Li10CuAgO8 [C2/m]
functional: N12-SX
threshold energy for strong absorption (10 per micrometer): 3.497 eV
optical reflectivity at a wavelength of 589 nm: 11.88 %
index of refraction n for 589 nm light: 2.052
extinction coefficient k at 589 nm: 0.000
index of refraction n for 193 nm light: 1.301
extinction coefficient k at 193 nm: 0.882

monoclinic ZnTa$_{2}$O$_{6}$ [C2, No. 5]
functional: r2SCAN
threshold energy for strong absorption (10 per micrometer): 4.913 eV
optical reflectivity at a wavelength of 589 nm: 13.61 %
index of refraction n for 589 nm light: 2.169
extinction coefficient k at 589 nm: 0.000
index of refraction n for 193 nm light: 2.325
extinction coefficient k at 193 nm: 1.509

RhBiS [P213]
functional: mBJ
threshold energy for strong absorption (10 per micrometer): 1.199 eV
optical reflectivity at a wavelength of 589 nm: 51.57 %
index of refraction n for 589 nm light: 3.889
extinction coefficient k at 589 nm: 2.867
index of refraction n for 193 nm light: 1.456
extinction coefficient k at 193 nm: 1.582

triclinic YBi$_{5}$Sc$_{2}$O$_{12}$ [P1, No. 1]
functional: r2SCAN
threshold energy for strong absorption (10 per micrometer): 3.462 eV
optical reflectivity at a wavelength of 589 nm: 18.12 %
index of refraction n for 589 nm light: 2.483
extinction coefficient k at 589 nm: 0.000
index of refraction n for 193 nm light: 2.275
extinction coefficient k at 193 nm: 1.611

AgGaP2Se6 [C2]
functional: HSE06+D3
threshold energy for strong absorption (10 per micrometer): 3.025 eV
optical reflectivity at a wavelength of 589 nm: 25.74 %
index of refraction n for 589 nm light: 3.058
extinction coefficient k at 589 nm: 0.067
index of refraction n for 193 nm light: 2.327
extinction coefficient k at 193 nm: 1.813

Li4SrBi2 [C2/m]
functional: EV93
threshold energy for strong absorption (10 per micrometer): 1.720 eV
optical reflectivity at a wavelength of 589 nm: 48.85 %
index of refraction n for 589 nm light: 4.696
extinction coefficient k at 589 nm: 2.070
index of refraction n for 193 nm light: 0.717
extinction coefficient k at 193 nm: 1.756

triclinic Mg$_{4}$ZnSSe$_{4}$ [P1, No. 1]
functional: HSE06
threshold energy for strong absorption (10 per micrometer): 4.845 eV
optical reflectivity at a wavelength of 589 nm: 13.71 %
index of refraction n for 589 nm light: 2.176
extinction coefficient k at 589 nm: 0.000
index of refraction n for 193 nm light: 3.001
extinction coefficient k at 193 nm: 1.676

rutile SnO$_{2}$
functional: mTASK
threshold energy for strong absorption (10 per micrometer): 4.850 eV
optical reflectivity at a wavelength of 589 nm: 8.883 %
index of refraction n for 589 nm light: 1.849
extinction coefficient k at 589 nm: 0.000
index of refraction n for 193 nm light: 2.020
extinction coefficient k at 193 nm: 0.286
measured: refractive index 2.006 (rutile)